Simulation summary

| Formula | Functional | Remark | Result |
|---|---|---|---|
| the gas-phase ligand exchange Ga(C2H5)3 + GeH4 → GaH(C2H5)2 + GeH3CH2CH3 | ωB97M-V//ωB97X-D3(BJ) | not checked against measurements | activation enthalpy at 298 K relative to the separated reactants on the singlet surface 124.8 kJ mol⁻¹ |
| BCl2CH3 + Al(CH3)3 → BCl(CH3)2 + Al(CH3)2Cl (gas-phase ligand exchange) | CCSD(T)//ωB97X-D3(BJ) | not checked against measurements | activation enthalpy at 298 K relative to the separated reactants on the singlet surface -6.2 kJ mol⁻¹ |
| the gas-phase protolysis In(CH3)2(NH2) + NH3 → In(CH3)(NH2)2 + CH4 | CCSD(T)//ωB97X-D3(BJ) | the same calculation in ωB97M-V missed its lab check on activation energies; its basis overbinds saddles with such heavy atoms, so the barrier is probably too low | activation enthalpy at 298 K relative to the separated reactants on the singlet surface 87.7 kJ mol⁻¹ |
| the gas-phase ligand exchange WH(O)Cl3 + AlH3 → WH2(O)Cl2 + AlH2Cl | PBE0-D3(BJ)//ωB97X-D3(BJ) (ωB97X-V for some structures) | not checked against measurements | activation enthalpy at 298 K relative to the separated reactants on the singlet surface -12.2 kJ mol⁻¹ |
| gas-phase conversion of SiBr3OCH3 to SiBr2(OCH3)2 via protonolysis by CH3OH with release of HBr | r²SCAN-D4//ωB97X-D3(BJ) | the same calculation in ωB97M-V missed its lab check on activation energies | activation enthalpy at 298 K relative to the separated reactants on the singlet surface 44.5 kJ mol⁻¹ |
| protonolysis channel of the gas-phase Zn(C2H5)2 + (CH3)3CNH2 reaction leading to Zn((CH3)3CNH)(C2H5) + C2H6 | r²SCAN-D4//ωB97X-D3(BJ) | the same calculation in ωB97M-V missed its lab check on activation energies | activation enthalpy at 298 K relative to the separated reactants on the singlet surface 72.9 kJ mol⁻¹ |
| Rh(C2H5)2Cl + Zn(C2H5)2 → Rh(C2H5)3 + Zn(C2H5)Cl (gas-phase ligand exchange) | PW6B95-D3(BJ)//ωB97X-D3(BJ) | not checked against measurements; the saddle lies below the separated products | activation enthalpy at 298 K relative to the separated reactants on the singlet surface -65.8 kJ mol⁻¹ |
| the gas-phase protolysis Ti(NH2)2I2 + NH3 → Ti(NH2)3I + HI | CCSD(T)//ωB97X-D3(BJ) | the same calculation in ωB97M-V missed its lab check on activation energies; the saddle lies below the separated products; its basis overbinds saddles with such heavy atoms, so the barrier is probably too low | activation enthalpy at 298 K relative to the separated reactants on the singlet surface 50.4 kJ mol⁻¹ |
| vapor-phase oxidative addition (OA) step CoH(PF3)3 + CH3CH2I → CoH(C2H5)I(PF3)3 | PW6B95-D3(BJ)//ωB97X-D3(BJ) | the same calculation in ωB97M-V missed its lab check on activation energies; backside and radical paths weren't searched | activation enthalpy at 298 K relative to the separated reactants on the singlet surface 33.3 kJ mol⁻¹ |
| the gas-phase abstraction ReCl5 + CH3 → ReCl4 + CH3Cl | r²SCAN-D4//ωB97X-D3(BJ) | the same calculation in ωB97M-V missed its lab check on activation energies; strong spin-orbit coupling is left out | ΔH_act at 298 K (quartet PES, separated reactants as zero) -7.4 kJ mol⁻¹ |
| Sn(CH3)Cl3 + Al(CH3)3 → Sn(CH3)2Cl2 + Al(CH3)2Cl (gas-phase ligand exchange) | PBE0-D3(BJ)//ωB97X-D3(BJ) | not checked against measurements | activation enthalpy at 298 K relative to the separated reactants on the singlet surface -7.1 kJ mol⁻¹ |
| SnH2(CH3)2 + BH3 → SnH3(CH3) + BH2CH3 (gas-phase ligand exchange) | PW6B95-D3(BJ)//ωB97X-D3(BJ) | not checked against measurements | activation enthalpy at 298 K relative to the separated reactants on the singlet surface 20.4 kJ mol⁻¹ |
| gas-phase conversion of In(CH3)(OH)2 to In(OH)3 via protonolysis by H2O with release of CH4 | r²SCAN-D4//ωB97X-D3(BJ) | the same calculation in ωB97M-V missed its lab check on activation energies | activation enthalpy at 298 K relative to the separated reactants on the singlet surface 60.4 kJ mol⁻¹ |
| the gas-phase abstraction Ta(CH3)3Cl2 + Br → Ta(CH2)(CH3)2Cl2 + HBr | PBE0-D3(BJ)//ωB97X-D3(BJ) | the same calculation in ωB97M-V missed its lab check on activation energies; the saddle lies below the separated products | ΔH‡ (298 K, doublet path, vs. separated reactants) 22.6 kJ mol⁻¹ |
| GeH3CH2CH3 + Zn(C2H5)2 → GeH2(CH2CH3)2 + ZnH(C2H5) (gas-phase ligand exchange) | ωB97M-V//ωB97X-D3(BJ) | not checked against measurements | activation enthalpy at 298 K relative to the separated reactants on the singlet surface 136.6 kJ mol⁻¹ |
| vapor-phase oxidative addition (OA) step MoCl4 + Cl2 → MoCl6 | r²SCAN-D4//ωB97X-D3(BJ) | the same calculation in ωB97M-V missed its lab check on activation energies | activation enthalpy at 298 K relative to the separated reactants on the triplet surface 29.7 kJ mol⁻¹ |